{"formula": "VFeCo", "sg": "I4mm", "xc": "r2SCAN", "Drude plasma frequency [eV]": 4.69, "root mean square (RMS) electron velocity on the Fermi surface [×10⁵ m/s]": 3.62, "figure of merit ρ0λ [×10⁻¹⁶ Ω m²]": 8.66, "ωp,min [eV]": 3.95, "largest principal value of ωp [eV]": 5.02, "ρ × λ (best axis) [×10⁻¹⁶ Ω m²]": 7.81}